orthorhombic Al$_4$CO$_4$ (Cmc2$_1$), under biaxial strain of +2% in the (001) plane, other dimensions fixed
functional: DFT-r2SCAN
mean in-plane stress, positive in tension: 6.393 GPa

orthorhombic VTi$_3$O$_8$ (C222), (100) plane strained biaxially by -1.5%
functional: DFT-r2SCAN
mean in-plane stress, positive in tension: -3.531 GPa

tetragonal Fe$_2$HfB$_2$ (I4/mmm), (001) plane strained biaxially by +0.75%
functional: DFT-PBEsol
mean in-plane stress, positive in tension: 3.866 GPa

rhombohedral ordered In$_{0.5}$Ga$_{0.5}$Se$_{0.25}$Te$_{0.75}$ (R3m), (0001) plane strained biaxially by -1.2%
functional: DFT-PBEsol
mean in-plane stress, positive in tension: -0.840 GPa

monoclinic ordered La$_2$PtPdAs$_{1.5}$P$_{0.5}$ (C2), (001) plane strained biaxially by +1%
functional: DFT-r2SCAN
mean in-plane stress, positive in tension: 2.277 GPa

scheelite SrWO4 (I41/a), -3.6% biaxial strain in the (110) plane, other dimensions held
functional: DFT-r2SCAN
mean in-plane stress, positive in tension: -7.423 GPa

NbCoCu4 (F-43m), +3% biaxial strain in the (001) plane, other dimensions held
functional: DFT-r2SCAN
mean in-plane stress, positive in tension: 11.37 GPa

cubic InCaF$_6$ (Fm$\bar{3}$m), (001) plane strained biaxially by +3%
functional: DFT-r2SCAN
mean in-plane stress, positive in tension: 3.445 GPa

tetragonal ordered Ta$_{0.1}$Nb$_{0.9}$ (P4/mmm), (001) plane strained biaxially by +1%
functional: DFT-PBEsol
mean in-plane stress, positive in tension: 2.071 GPa

full-Heusler Co$_2$MnGe, (001) plane strained biaxially by -3%
functional: DFT-r2SCAN
mean in-plane stress, positive in tension: -8.921 GPa

tetragonal Hf$_2$GaRbO$_6$ (P4/mmm), (110) plane strained biaxially by +3%
functional: DFT-PBEsol
mean in-plane stress, positive in tension: 8.625 GPa

tetragonal Ni$_2$Fe$_3$Mn$_2$ (I4mm), (110) plane strained biaxially by -3%
functional: DFT-PBEsol
remark: doubtful
mean in-plane stress, positive in tension: -9.917 GPa

trigonal Ga$_2$Pd$_4$Mg$_3$ (P$\bar{3}$m1), under biaxial strain of +2.4% in the (0001) plane, other dimensions fixed
functional: DFT-HSE06
mean in-plane stress, positive in tension: 5.547 GPa

tetragonal PbPd$_5$As (P4/mmm), under biaxial strain of -2.4% in the (001) plane, other dimensions fixed
functional: DFT-r2SCAN
mean in-plane stress, positive in tension: -9.437 GPa

tetragonal PrAgAl3 (I4mm, no. 107), (100) biaxial strain, ε = +1.5%
functional: DFT-PBEsol
remark: doubtful
mean in-plane stress, positive in tension: 1.990 GPa

In2AlN2As (P3m1), +2% biaxial strain in the (0001) plane
functional: GAM
mean in-plane stress, positive in tension: 2.829 GPa